| crystal | system | theory | remark | result |
|---|---|---|---|---|
| amorphous Ga2O3 | Ga atom (bonded to 5 O; to 6 O without the defect; 2.92 Å from the defect) at interstitial H (charge -1; as a hydroxyl; nearest metals Ga at 2.3 Å, Ga at 2.3 Å, Ga at 2.4 Å, Ga at 2.5 Å and Ga at 2.9 Å) | r²SCAN | such values missed their lab check; a learned potential made the glass; metals trap two of the electrons; includes a lasting rearrangement of the glass | quadrupole coupling C_Q of ⁷¹Ga -6.7 MHz; field-gradient asymmetry η 0.84 |
| amorphous gallium zinc oxide with an atomic Ga:Zn ratio of 2:1 | Ga atom (bonded to 4 O; 3.36 Å from the defect) at an O vacancy (charge +2; the missing O was bonded to 3 Ga; nearest metals Ga at 2.7 Å, Ga at 2.7 Å, Ga at 3.3 Å, Zn at 3.3 Å and Ga at 3.3 Å) | LAK on r2SCAN geometries | such values missed their lab check; a learned potential made the glass | quadrupole coupling C_Q of ⁷¹Ga -27.7 MHz |
| amorphous indium gallium oxide with an atomic In:Ga ratio of 1:5 | Ga atom (bonded to 4 O at 1.80 to 1.89 Å), no defects, quench #7 | r²SCAN | such values missed their lab check; a learned potential made the glass; the sign means little, as η is near 1 | quadrupole coupling C_Q of ⁷¹Ga 16.6 MHz; field-gradient asymmetry η 0.90 |
| amorphous In-Ga-Zn oxide (In:Ga:Zn = 1:4:1) | Ga atom (bonded to 4 O; to 5 O without the defect; 2.39 Å from the defect) at an O vacancy holding two H (charge +2; as one H on metal and a hydroxyl; the missing O was bonded to 3 Ga and 1 Zn; nearest metals Ga at 1.8 Å, Ga at 2.0 Å, Ga at 2.4 Å, Zn at 2.7 Å and Ga at 3.5 Å) | LAK on r2SCAN geometries | such values missed their lab check; a learned potential made the glass | quadrupole coupling C_Q of ⁷¹Ga 11.3 MHz |